Simulation summary

Crystal, Symmetry, Functional, Elastic Debye temperature θ_D [K]
NaCd₂GaSe₄, #82, PBEsol, 175.6